Simulation summary

1. clean wz-ZnO(10-10) surface, surface Zn atom (bonded to 3 O, and to F of the adsorbate; 0.2 Å above the adsorbate-free surface's top heavy atom; one of 2 alike) beside reacted ClF3 (split into ClF2 (on O and Zn) and F (on Zn)), coverage = 0.75/nm2: PBEsol ΔSCF on r2SCAN+rVV10 geometries (remark: its lab check passed, but had no case like this; its calibration, in a metal, may not carry over; other products may be lower) core-level Zn 2p3/2 binding energy (from the vacuum level of the adsorbate-free surface, calibrated to one measured line) 1026.78 eV